crystal; space group; case; theory; remark; Sb 3d binding energy minus that of antimony substituting for germanium in charge state +1 [eV]
rutile GeO₂; P4₂/mnm; Si_Ge-Sb_Ge associate, charge +1, atom: Sb with 6 O at 1.95 to 1.96 Å, part of the defect; PBEsol ΔSCF on r2SCAN geometries; such values missed their lab check, which had only other elements; 0.03